At the r2SCAN+DMFT at 1500 K with a fixed double counting, paramagnetic, with an assumed rate for phonons level, cobalt metal (Fm$\bar{3}$m, no. 225) (double counting: fixed, bands: r2scan, kelvin: 1500) (remark: with mostly assumed scattering) shows a paramagnet's resistivity at 1500 K by DMFT of 42 μΩ cm.